DFT results

Bi3InTe6 in Cm, I substituting for Te (site 6 of 6), 1 in 18 | r2SCAN+D3(BJ) | computed widest gap near the Fermi level 0.223 eV | computed gap between filled and empty levels 0.000 eV
Pt2La3Ca in Pmc21 | PBEsol | volume 27.3 Å³/atom